Simulation summary

indium arsenide (space group F-43m, cubic), Bi_As at the (111) intrinsic stacking fault, defect charge of 0
functional: PBEsol on rescaled r²SCAN geometries (VASP)
remark: not checked against measurements
E_seg at the site nearest the fault plane, negative for binding: -0.007 eV

platinum (space group Fm-3m, cubic), Te_Pt at the (111) intrinsic stacking fault
functional: RPBE on r²SCAN geometries
remark: not checked against measurements
E_seg at the site nearest the fault plane, negative for binding: -0.273 eV

ruthenium (space group P63/mmc, hexagonal), Sn substituting for Ru at the unstable stacking fault for 1/3[-12-10] slip on (10-10)
functional: DFT (r2SCAN)
remark: not checked against measurements
E_seg at the site nearest the fault plane, negative for binding: -0.729 eV
minimum segregation energy among sites near the fault, negative if attractive: -0.738 eV

molybdenum (space group Im-3m, cubic), Ir substituting for Mo at the unstable stacking fault for 1/2[1-11] slip on (110)
functional: PBEsol on r²SCAN geometries
remark: not checked against measurements
E_seg at the site nearest the fault plane, negative for binding: -0.766 eV

silicon (space group Fd-3m, cubic), interstitial silver at an intrinsic stacking fault on the (111) plane, defect charge of +1
functional: r²SCAN (VASP)
remark: not checked against measurements
minimum segregation energy over the fault sites (E_seg < 0 when bound): -0.245 eV

aluminum (space group Fm-3m, cubic), Li_Al at the (111) intrinsic stacking fault
functional: PBEsol on rescaled r²SCAN geometries (VASP)
remark: not checked against measurements
E_seg at the site nearest the fault plane, negative for binding: 0.001 eV

indium phosphide (space group F-43m, cubic), substitutional Tl on the In sublattice at an anti-phase boundary on (110), translated along the interface relative to the ideal geometry, total charge 0
functional: HSE06 on r²SCAN geometries
remark: not checked against measurements
E_seg at the site nearest the fault plane, negative for binding: -0.289 eV

zinc oxide (space group P63mc, hexagonal), substitutional N on the O site at the (11-20) prismatic stacking fault, R = 1/2[1-101], q = -1
functional: DFT (r2SCAN)
remark: not checked against measurements
E_seg at the site nearest the fault plane, negative for binding: 0.166 eV
minimum segregation energy among sites near the fault, negative if attractive: -0.042 eV

molybdenum disilicide (space group I4/mmm, tetragonal), substitutional Sb on the Si site at a stacking fault on the (110) plane, R = 1/4[1-11]
functional: DFT (r2SCAN)
remark: not checked against measurements
E_seg at the site nearest the fault plane, negative for binding: 0.345 eV
minimum segregation energy among sites near the fault, negative if attractive: 0.039 eV

RuAl (space group Pm-3m), Ta on Al's site at the top of the slip by [001] on (110)
functional: RPBE on r²SCAN geometries
remark: not checked against measurements; the reference site may not be converged; the straight path's top, though a path that relaxes sideways is lower
E_seg at the site nearest the fault plane, negative for binding: 0.719 eV
minimum segregation energy among sites near the fault, negative if attractive: 0.005 eV

gallium phosphide (space group F-43m, cubic), substitutional S on the P sublattice at an anti-phase boundary on (110), translated along the interface relative to the ideal geometry, total charge +1
functional: PBEsol on rescaled r²SCAN geometries (VASP)
remark: not checked against measurements
E_seg at the site nearest the fault plane, negative for binding: 0.519 eV
minimum segregation energy among sites near the fault, negative if attractive: -0.059 eV

ruthenium substituting for a single nickel atom 0.7 Å beneath the nickel-terminated (100) surface of delta-Ni2Si, lattice parameters b < a < c
functional: RPBE on rescaled rev-vdW-DF2 geometries
remark: the same calculation in rev-vdW-DF2 missed its lab check on pure metals
energy change on moving the impurity to this site from an equivalent site 3.8 Å below the surface: 0.31 eV

Ge (space group Fd-3m), interstitial H at the coherent twin boundary on (111), charge +1
functional: HSE06 on r²SCAN geometries (VASP)
remark: not checked against measurements
minimum segregation energy over the fault sites (E_seg < 0 when bound): -0.084 eV

As in place of one Co atom 3.0 Å below the Co/Si-terminated CoSi(100) surface
functional: RPBE on rescaled rev-vdW-DF2 geometries
remark: the same calculation in rev-vdW-DF2 missed its lab check on pure metals; metastable, as a structure with a displaced host atom lies over 1 eV lower
energy change on moving the impurity to this site from an equivalent site 4.3 Å below the surface: -0.79 eV

W (space group Im-3m), Y on W's site at the top of the slip by 1/2[11-1] on (112)
functional: RPBE on r²SCAN geometries
remark: not checked against measurements
E_seg at the site nearest the fault plane, negative for binding: -0.893 eV

indium nitride (space group P63mc, hexagonal), Zr solute atom at an In lattice site near the I2 SF on (0001), defect charge of +1
functional: PBEsol on r²SCAN geometries
remark: not checked against measurements
dopant segregation energy at the site closest to the fault plane, taken from the side of the polar fault with the lower dopant energy, negative values meaning segregation is favored: 0.172 eV
minimum segregation energy over sites near the planar fault, for the side of the polar fault on which the defect has the lower energy, negative if bound to the fault: 0.009 eV

zinc sulfide (space group F-43m, cubic), I_S at the (111) intrinsic stacking fault, defect charge of +1
functional: DFT (r2SCAN)
remark: not checked against measurements
dopant segregation energy at the site closest to the fault plane, taken from the side of the polar fault with the lower dopant energy, negative values meaning segregation is favored: -0.001 eV
minimum segregation energy over sites near the planar fault, for the side of the polar fault on which the defect has the lower energy, negative if bound to the fault: -0.016 eV

gallium antimonide (space group F-43m, cubic), substitutional Y on the Ga sublattice at an anti-phase boundary on (110), defect charge of 0
functional: HSE06 on r²SCAN geometries (VASP)
remark: not checked against measurements
E_seg at the site nearest the fault plane, negative for binding: 0.612 eV
minimum segregation energy among sites near the fault, negative if attractive: -0.054 eV

gold (space group Fm-3m, cubic), Ge_Au at the (111) intrinsic stacking fault
functional: r²SCAN (VASP)
remark: not checked against measurements
E_seg at the site nearest the fault plane, negative for binding: -0.050 eV

boron nitride (space group F-43m, cubic), Na interstitial at the (111) CTB, rotational twin, defect charge q = +1
functional: DFT (r2SCAN)
remark: not checked against measurements
minimum segregation energy over sites in the planar fault, for the side of the polar fault on which the defect has the lower energy, negative if bound to the fault: -1.967 eV

I in place of one Ti atom in the top plane of the Si/Ti-terminated C54-TiSi2(131) surface, cell edges a₀ < b₀ < c₀, I sits off the site in the optimized structure
functional: r²SCAN+rVV10 on rescaled rev-vdW-DF2 geometries
remark: the same calculation in rev-vdW-DF2 missed its lab check on pure metals; metastable, as the impurity lies lower away from the site; reference state: metastable, as a structure with a displaced host atom lies lower
energy change on moving the impurity to this site from an equivalent site 4.6 Å below the surface: -6.52 eV

cadmium telluride (space group F-43m, cubic), Co solute atom at an Cd lattice site, coherent TB on (111),, rotational twin, defect charge q = 0
functional: HSE06 on r²SCAN geometries
remark: not checked against measurements
E_seg at the site nearest the fault plane, negative for binding: 0.013 eV
minimum segregation energy among sites near the fault, negative if attractive: 0.000 eV

Cl_Ti defect 0.2 Å beneath the Si/Ti-terminated (0001) surface of Ti5Si3, Cl displaced from the lattice site after relaxation
functional: r²SCAN+rVV10 on rescaled rev-vdW-DF2 geometries
remark: the same calculation in rev-vdW-DF2 missed its lab check on pure metals; the slab may have a lower magnetic state; reference state: not fully relaxed
energy change on moving the impurity to this site from an equivalent site 5.1 Å below the surface: -2.68 eV

aluminum nitride (space group P63mc, hexagonal), Ti replacing Al at the I1 fault, (0001) plane,, defect charge of +1
functional: PBEsol on r²SCAN geometries
remark: not checked against measurements
dopant segregation energy at the site closest to the fault plane, taken from the side of the polar fault with the lower dopant energy, negative values meaning segregation is favored: 0.058 eV
minimum segregation energy over sites near the planar fault, for the side of the polar fault on which the defect has the lower energy, negative if bound to the fault: 0.015 eV